Computed values

compound, symmetry, system, theory, remark, result, experimental value
Sn4BiTe5, "I4/m, no. 87", -, PBEsol, -, DOS within ~0.2 eV of EF 0.441 states/eV per atom; elastic tensor component C11 88.84 GPa; elastic tensor component C12 36.07 GPa; elastic tensor component C13 17.89 GPa; elastic tensor component C33 108.6 GPa; elastic tensor component C44 -0.75 GPa, -
BaRh2In5, -, "slab cut parallel to the (010) plane, ~8 Å thick, indexed on the ordered crystal's axes, outermost In replaced by Zn", HSE06, -, DOS within ~0.2 eV of EF 0.486 states/eV per atom, -
TiCu8, I4/mmm, "(110) surface, 10.9 Å film", OFR2, doubtful: it includes the strain energy of another functional's geometry, E_surf 1.6 J m⁻², -
Yb2Ni12As7, "P-6, no. 174", -, HSE06, -, DOS within ~0.4 eV of EF 0.409 states/eV per atom, -
Zr3Pt4Si4, C2/m, "Bi substituting for Si (next to 6 Pt and 3 Zr), 1 in 12", HSEsol, -, DOS within ~0.4 eV of EF 0.275 states/eV per atom, -
RuSn2, "I4/mcm, no. 140", "Au atom occupying a Sn lattice site, substitution level 1/16", HSE06, -, DOS within ~0.4 eV of EF 0.450 states/eV per atom, -
stannite Cu2ZnGeS4, I-42m, "Fe substituting for Cu, 1 in 10", PBEsol, -, substitution energy 0.8 eV, -
Sc5As4Se, "I4/m, no. 87", -, r²SCAN, -, DOS within ~0.4 eV of EF 0.229 states/eV per atom, -
B2 IrAl, Pm-3m, "Mg substituting for Al, 1 in 16", r²SCAN, -, DOS within ~0.4 eV of EF 0.202 states/eV per atom, -
CaYAuGe, F-43m, -, PET-OMAD-S (machine-learned potential), -, shear modulus (VRH average) 35.34 GPa; Young's modulus (Voigt–Reuss–Hill average) 90.39 GPa; elastic tensor component C11 114.2 GPa; elastic tensor component C12 45.10 GPa; elastic tensor component C44 35.89 GPa; Poisson's ratio (Hill) 0.279, -
ScNi4Zn, "F-43m, no. 216", "neutral Ni vacancy, 24-atom host supercell", AM05, -, DOS within ~0.4 eV of EF 0.853 states/eV per atom, -
BaLa2ZnO5, "I4/mcm, no. 140", "Pb atom occupying a Ba lattice site, substitution level 1/4", PBEsol+D3, doubtful: it includes the strain energy of another functional's geometry, substitution energy 4.3 eV, -
SrCaPd4In2, "P-6m2, no. 187", "neutral Ca-on-Sr antisite, 32-atom host supercell", HSE06, -, DOS within ~0.4 eV of EF 0.397 states/eV per atom, -
Rh5Ni (110), "P4/mmm, no. 123", thickness t = 3.8 Å, SevenNet-l3i5 (machine-learned potential), -, E_surf 1.5 J m⁻², -
Au6In3Sb2, P21/c, "(010) surface, 11.3 Å film", r2SCAN+D3(BJ)-ATM, -, E_vac − EF 4.4 eV, -
1T-SnSe2, P-3m1, "Rh substituting for Sn, 1 in 9", r2SCAN+D3(BJ), -, calculated largest eigenvalue gap in the neighborhood of the Fermi level 0.731 eV; calculated HOMO-LUMO energy gap ΔEHL 0.000 eV, undoped SnSe2 (P-3m1): band gap = 1.03 eV
AuNiSb, F-43m, "(110) surface, 8.5 Å film", PBEsol, -, DOS within ~0.2 eV of EF 0.579 states/eV per atom, -
CsAgSnCl6, "P312, no. 149", -, r²SCAN, -, elastic tensor component C33 16.17 GPa; elastic tensor component C44 5.90 GPa; Poisson's ratio (Hill) 0.368; aggregate compressional wave velocity VP 2.542 km s⁻¹; transverse wave speed cT in a polycrystalline solid 1.161 km s⁻¹; Debye temperature derived from elastic moduli 119.5 K, -
Cr3Si-type Mo3Sn, -, "Mg atom occupying a Mo lattice site, substitution level 1/24", r²SCAN, -, "cell length a 5.102 Å; doped-site bond distance d_avg, averaged over the 14 nearest neighbours 2.979 Å; change in cell volume per atom 0.495 %", -
Zn2SeTe, I-42d, "(110) surface, 14.5 Å film", N12-SX, -, electron affinity (EA) 3.2 eV, -
Pd5Ag, "P4/mmm, no. 123", -, PBEsol, -, DOS within ~0.2 eV of EF 1.707 states/eV per atom, -
Sr2Ir3PtGa4, "P-4m2, no. 115", "neutral Pt interstitial, vs. pure elements, 30 atoms/cell", LDA, doubtful: it includes the strain energy of another functional's geometry, energy of formation 1.0 eV, -
PbSnSSe (010), "Cm, no. 8", thickness t = 6.3 Å, LDA, -, calculated Eg (direct) 0.916 eV, -
MnFeAl2, "Fm-3m, no. 225", -, r2SCAN+rVV10, -, DOS within ~0.4 eV of EF 0.688 states/eV per atom; spin polarization around the Fermi energy -53.47 %; largest single-site spin moment (m_max) 3.400 μB, -
Sn2WMoS8, "P3m1, no. 156", "neutral S-on-Sn antisite (site 1 of 2), 36-atom host supercell", HSE06+D3(BJ), -, calculated largest eigenvalue gap in the neighborhood of the Fermi level 0.208 eV; calculated HOMO-LUMO energy gap ΔEHL 0.208 eV, -
PtAu8 (001), "I4/mmm, no. 139", thickness t = 4.1 Å, r²SCAN, -, DOS within ~0.2 eV of EF 0.314 states/eV per atom, -
USbTe, "P4/nmm, no. 129", "neutral Te vacancy, vs. pure elements, 24 atoms/cell", MACE-MPA-0 (machine-learned potential), -, energy of formation 3.3 eV, -
Pd2AgSe4, Fd-3m, -, r²SCAN, -, DOS within ~0.4 eV of EF 0.495 states/eV per atom, -
CoNiAgSb4, "C2/m, no. 12", -, r²SCAN, -, DOS within ~0.4 eV of EF 0.492 states/eV per atom, -
In3AlSb4, Amm2, -, PBEsol+D3(BJ), doubtful: it includes the strain energy of another functional's geometry, E_f 0.0 eV atom⁻¹, -
SrGaNbO5, C2/c, -, HSE06, -, E_onset (α = 10 μm⁻¹) 5.369 eV; power reflection coefficient at 589 nm 10.44 %; n(589 nm) 1.954; absorption index k at 589 nm 0.000; n(193 nm) 2.040; absorption index k at 193 nm 1.087, -
AuCu5Sn3Bi3, "P3m1, no. 156", "neutral Au interstitial, 36-atom host supercell", r²SCAN, -, max. displacement of host atoms 2.690 Å, -